Calculated properties

Formula, Symmetry, System, Theory, Remark, Result
Ag2HgGeTe2Se2, C2, interstitial Ga, "r2SCAN+rVV10, against HSE06's band edges", -, depth ΔE of the deepest defect level from the closer of E_c and E_v 0.21 eV
Cr3GeN, P-42_1m, (001) face, PBEsol, -, E_surf 1.95 J m-2
ScZr2NbC4, R-3m, -, r2SCAN, -, volume per atom 12.5 Å³/atom
ErBiCl6, Amm2, -, r2SCAN+rVV10, -, G 17 GPa; Young modulus 43 GPa
Gd, R-3m, (01-15) face, r2SCAN, -, E_surf 0.95 J m-2
chalcopyrite CuGaS2, -, "neutral V(S), S-rich", r2SCAN, -, E_form 2.96 eV
Lu2Ni2Pb, Cmmm, -, r2SCAN, -, density 11.40 g/cc; ΔE vs. competing phases -19 meV per atom; crystal binding energy relative to isolated atoms 4.65 eV atom⁻¹; N(E_F) 0.54 per eV per atom
AgBiI4, Imma, -, r2SCAN, -, incompressibility 12 GPa
Na2SiTeO6, R3, -, G0W0 with the Bethe-Salpeter equation (from r2SCAN), -, lowest direct exciton energy (G0W0+BSE) 5.54 eV; calculated exciton binding energy E_b accounted for in the optical band gap 1.19 eV
Ti2CuIn, P4/mmm, (100) face, r2SCAN+rVV10, -, work function 3.98 eV
Ba2CuF6, Cmce, -, r2SCAN+U+rVV10, -, G 27 GPa; Young modulus 71 GPa
In5As3Se3, Cm, elements: metals, r2SCAN, another defect is cheaper, E_form of the lowest-energy stoichiometric antisite pair 2.66 eV
In7CrV8O32, C2/m, -, HSE06, -, calculated band gap 4.36 eV
SrCdAl3, I-4m2, -, r2SCAN, -, formation energy from the elements -0.26 eV atom⁻¹
Cu2SnTeS2, Cmc21, (001) surface, r2SCAN, -, E_surf 0.28 J m-2
LaTa2Ge2, I4/mmm, -, r2SCAN, -, density 10.37 g/cc; ΔE vs. competing phases 19 meV per atom; crystal binding energy relative to isolated atoms 6.09 eV atom⁻¹; N(E_F) 0.32 per eV per atom
Li2AuGe, F-43m, -, r2SCAN, -, formation energy from the elements -0.50 eV atom⁻¹
Mn2GaSbO6, R3, -, r2SCAN+U, -, formation energy from the elements -1.98 eV atom⁻¹
Ba6Ni5O15, R32, (01-12) face, r2SCAN, -, r²SCAN adsorption energy of H -2.25 eV
Sc5ZrN4, C2/m, (100) face, the study of adsorption in BEEF-vdW (on RPBE's structures), -, BEEF-vdW ensemble uncertainty in the O adsorption energy 0.53 eV
Ti3GaC, Cmcm, Co(i), r2SCAN, -, single-atom cobalt binding energy in the host -2.36 eV; excess volume of the cell with one added Co atom over the pristine cell 11.7 Å3; M_tot(host cell + one Co atom) − M_tot(host cell) 0.00 Bohr magnetons
SiB3, Imma, P(i), "r2SCAN, against HSE06's band edges", -, donor transition level below the conduction band minimum 0.72 eV; acceptor ionization energy ΔE_A from the valence band edge 1.46 eV; depth ΔE of the deepest defect level from the closer of E_c and E_v 0.89 eV
Zr2Fe2Co15, R-3m, -, r2SCAN, -, max. atomic moment 2.91 Bohr magnetons; magnetisation μ_0M 1.47 T; modulus of the electron spin polarization P(E_F) 51 %; energy by which FM order is favored over the best competing order 136 meV per magnetic atom
BaInBi, P3m1, neutral V(In), r2SCAN+rVV10, -, vacancy-induced change in total magnetic moment 0.00 Bohr magnetons